- W3B (space group Cmcm): r2SCAN ⟨q_Bader⟩(W) 0.38 e, ⟨q_Bader⟩(B) -1.13 e
- Mg6Ag3Ga (space group P21/m): r2SCAN ⟨q_Bader⟩(Mg) 1.45 e, ⟨q_Bader⟩(Ag) -2.12 e, ⟨q_Bader⟩(Ga) -2.33 e
- Li5Mn2Fe3O10 (space group P-1, no. 2): r2SCAN+U ⟨q_Bader⟩(Li) 0.90 e, ⟨q_Bader⟩(Mn) 1.77 e, ⟨q_Bader⟩(Fe) 1.88 e, ⟨q_Bader⟩(O) -1.37 e
- YMgBi2 (space group P4/nmm, no. 129): r2SCAN+rVV10 ⟨q_Bader⟩(Y) 1.54 e, ⟨q_Bader⟩(Mg) 1.47 e, ⟨q_Bader⟩(Bi) -1.50 e